Computed values

r2SCAN+rVV10 gives Al,Ge-codoped polar orthorhombic (Pca2_1) Hf0.5Zr0.5O2 with Al on 6.25% and Ge on 3.12% of the cation sites and compensating vacancies on 1.56% of the O sites (0 GPa, Zr15Hf14Al2GeO63 quasirandom supercell, single configuration) a density of 7.835 g/cm^3 and an effective infrared-active mode frequency of 274 cm^-1.
DD-r2SCAN gives P on C's site next to a vacancy of C in 4H-SiC (P63mc) (in its lowest form at each charge) (remark: not checked against measurements) an Ω_rel for q = -1 with EF at the valence-band maximum of 10.8 Å^3, a charge-state -1 relaxation volume, Fermi level pinned to the conduction band edge of 10.3 Å^3, a strain derivative of the defect formation energy, dE_f/dε, for biaxial tension in the (001) plane, q = -1, EF at the VBM of -145 meV/%, a lowest slope of formation energy vs. tensile strain among defect orientations, uniaxial stress along [100], charge -1, Fermi level at the valence band maximum of -188 meV/% and an upper limit over orientations of the formation energy vs. tensile strain slope, uniaxial stress along [100], charge -1, Fermi energy at the valence band edge of 8 meV/%.
r2SCAN gives Ta solutes at the symmetric Σ3 (111)[1-10] tilt boundary in bcc Mo (Mo-site substitution, solute areal density 5.82 nm⁻²) (remark: the solute's site lies off the boundary plane) a min. Ta-Mo interatomic distance, d_min of 2.68 Å, a q_Bader(Ta solute) of 0.64 e and a GB expansion along the plane normal, referenced to the clean GB of 0.07 Å.
optB88-vdW//rev-vdW-DF2 predicts that CO2 adsorbed on Ru(0001) precovered with 9.8 O per nm² (1.02 nm² cell) (remark: the same calculation in rev-vdW-DF2 missed its lab check on clean surfaces) has an E_ads (negative if bound) of -0.28 eV.